Q: What does RPBE//rev-vdW-DF2 give for the reaction Mo((CH3)3CN)2(CH3NCH2)(N(CH3)2)* → Mo((CH3)3CN)2(N(CH3)2)* + CH3NCH2* on Mo(111) (remark: the barrier may be too low, as DFT didn't follow the whole path)?
A: The forward barrier E_a,fwd, referenced to the adsorbed reactant is 0.05 eV.

Q: What does r²SCAN+rVV10//rev-vdW-DF2 give for the surface reaction CH3C(O)2CHC(CH3)O_ads → CH3C(CH)O_ads + CH3C(O)O_ads over Ru(0001) (remark: the same calculation in rev-vdW-DF2 missed its lab check)?
A: The forward barrier E_a,fwd, referenced to the adsorbed reactant is 0.44 eV.